Calculated properties

alpha-quartz SiO2 (P3221), As on Si's site next to As on Si's site, charge +1, spin 1/2, about C1 symmetry, nucleus: O with 1 Si at 1.65 Å and 1 As at 1.78 Å, 1.78 Å from the atom with the most spin; HSE (remark: this charge is never the stable one); a_iso(¹⁷O) -61.9 MHz; ¹⁷O axial hyperfine parameter b with A∥ = a + 2b -41.0 MHz; nuclear quadrupole coupling constant of ¹⁷O -6.50 MHz; EFG asymmetry (Vxx − Vyy)/Vzz 0.77; Voronoi atomic spin population ρ 0.225 electrons; l = 0 projected spin population in the atom's PAW sphere 0.008 electrons
alpha-Al2O3 (R-3c), interstitial O next to interstitial O, charge +1, spin 1/2, about C1 symmetry, nucleus: O with 1 O at 1.39 Å and 2 Al at 1.79 to 1.84 Å, part of the defect, 3.36 Å from the atom with the most spin; r2SCAN on HSE06 geometries (remark: in a test radical the isotropic part was over 25% off the all-electron value); a_iso(¹⁷O) -1.76 MHz; ¹⁷O axial hyperfine parameter b with A∥ = a + 2b -4.25 MHz
monoclinic hafnium oxide (P2₁/c), Hf-site Au, charge 0, spin 1/2, about C1 symmetry, nucleus: O with 3 Hf at 2.06 to 2.16 Å and 1 O at 2.36 Å, 2.36 Å from the atom with the most spin; DD-PBE0 on HSE06 geometries (remark: this charge is never the stable one); a_iso(¹⁷O) -34.0 MHz; ¹⁷O axial hyperfine parameter b with A∥ = a + 2b -31.0 MHz; nuclear quadrupole coupling constant of ¹⁷O -2.46 MHz; Voronoi atomic spin population ρ 0.184 electrons
monoclinic ZrO2 (P21/c), Fe on Zr's site, charge 0, spin 2, about C1 symmetry, nucleus: O with 1 Fe at 2.03 Å and 2 Zr at 2.08 to 2.14 Å, 2.03 Å from the atom with the most spin; HSE (remark: the ground state is unsure); a_iso(¹⁷O) -19.3 MHz; ¹⁷O axial hyperfine parameter b with A∥ = a + 2b -4.11 MHz; nuclear quadrupole coupling constant of ¹⁷O -2.75 MHz; EFG asymmetry (Vxx − Vyy)/Vzz 0.27; Voronoi atomic spin population ρ 0.159 electrons; l = 0 projected spin population in the atom's PAW sphere 0.010 electrons
InGaZnO4 (P2/m), Se on O's site, Ga and Zn ordered in rows, charge +1, spin 1/2, on the O site with 2 Ga and 2 Zn at a mean 2.03 Å, about Cs symmetry, nucleus: O with 1 Zn at 1.94 Å and 3 In at 2.17 to 2.18 Å, 2.96 Å from the atom with the most spin; r2SCAN on HSE06 geometries (remark: this charge is never the stable one; in a test radical the isotropic part was over 25% off the all-electron value); a_iso(¹⁷O) -24.6 MHz; ¹⁷O axial hyperfine parameter b with A∥ = a + 2b -12.7 MHz